Calculated properties

## CsSnI2Cl (Pnma)
r²SCAN+rVV10 results
largest principal effective mass of holes: 9.72 m0
VB1–VB2 splitting at the VBM: 0.04 eV
minimum energy separation to the next conduction band for states near the CBM: 0.00 eV
minimum splitting between the top two valence bands near the VBM: 0.00 eV
splitting between the spin-up and spin-down conduction band minima: 0.00 eV
absolute VBM offset between spin channels: 0.00 eV

## Tl2CdSe2 (I-42d)
r²SCAN+rVV10 results
remark: without LO-TO splitting
highest optical phonon frequency at Γ: 169 cm-1

## columbite MgNb2O6, gap: G0W0
the Bethe-Salpeter equation (on r²SCAN's bands, from G0W0's gap) results
calculated optical gap (first bright exciton, based on the G₀W₀ band gap): 4.70 eV

## Ta3N4 (Pm-3m)
r²SCAN results
total magnetic moment per atom: 0.0 Bohr magnetons per atom